First-principles data

cleavage of the Ru(CO)–F bond in gas-phase RuF(CO) by B2GP-PLYP-D3(BJ)//ωB97X-D3(BJ) (remark: not checked against measurements) => energy required to break the bond at T = 0 K 4.21 eV
cleavage of the GeH2–F bond in gas-phase GeH2F by CCSD(T)//ωB97X-D3(BJ) (remark: not checked against measurements) => energy required to break the bond at T = 0 K 4.20 eV
the gas-phase dissociation HfCl2(NH2) → HfCl2 + NH2 by r2SCAN-D4//ωB97X-D3(BJ) (remark: not checked against measurements) => energy required to break the bond at T = 0 K 4.65 eV
dissociation of gaseous MoBr2(CO) into MoBr2 and CO by r2SCAN-D4//ωB97X-D3(BJ) (remark: not checked against measurements) => energy required to break the bond at T = 0 K 1.33 eV
the gas-phase dissociation GeCl3(NCO) → GeCl3 + NCO by r2SCAN-D4//ωB97X-D3(BJ) (remark: not checked against measurements) => energy required to break the bond at T = 0 K 3.68 eV
the gas-phase dissociation MoF5Cl → MoF4Cl + F by ωB97M-V//ωB97X-D3(BJ) (remark: not checked against measurements) => energy required to break the bond at T = 0 K 3.20 eV
the gas-phase dissociation AlI2 → AlI + I by r2SCAN-D4//ωB97X-D3(BJ) (remark: not checked against measurements) => energy required to break the bond at T = 0 K 1.99 eV
the gas-phase dissociation ZrF2(NH2) → ZrF(NH2) + F by ωB97M-V//ωB97X-D3(BJ) (remark: not checked against measurements; a ground state's spin is unsure) => energy required to break the bond at T = 0 K 7.04 eV
gas-phase dissociation BMe2 → BMe + CH3 by r2SCAN-D4//ωB97X-D3(BJ) (remark: not checked against measurements) => energy required to break the bond at T = 0 K 3.43 eV
gas-phase dissociation HfCl3(OEt) → HfCl3 + OEt by ωB97M-V//ωB97X-D3(BJ) (remark: not checked against measurements; a structure keeps a stray imaginary mode) => energy required to break the bond at T = 0 K 5.34 eV
gas-phase dissociation AlMe(OH)2 → AlMe(OH) + OH by r2SCAN-D4//ωB97X-D3(BJ) (remark: not checked against measurements) => energy required to break the bond at T = 0 K 5.33 eV
dissociation of gaseous Mn(CO)5 into Mn(CO)4 and CO by r2SCAN-D4//ωB97X-D3(BJ) (remark: not checked against measurements; the double hybrid and the other functionals disagree; a ground state's spin is unsure) => energy required to break the bond at T = 0 K 2.05 eV
gas-phase dissociation Ru(PhEt)(chd) → Ru(chd) + PhEt, PhEt: ethylbenzene, chd: 1,3-cyclohexadiene by r2SCAN-D4//ωB97X-D3(BJ) (remark: not checked against measurements) => energy required to break the bond at T = 0 K 3.23 eV
cleavage of the BrO–Br bond in gas-phase OBr2 by r2SCAN-D4//ωB97X-D3(BJ) (remark: not checked against measurements) => energy required to break the bond at T = 0 K 1.20 eV
gas-phase dissociation GaMe(OSiMe3) → Ga(OSiMe3) + CH3 by B2GP-PLYP-D3(BJ)//ωB97X-D3(BJ) (remark: not checked against measurements) => energy required to break the bond at T = 0 K 0.76 eV
the gas-phase dissociation WCl2Br → WCl2 + Br by r2SCAN-D4//ωB97X-D3(BJ) (remark: not checked against measurements; a ground state's spin is unsure) => energy required to break the bond at T = 0 K 3.91 eV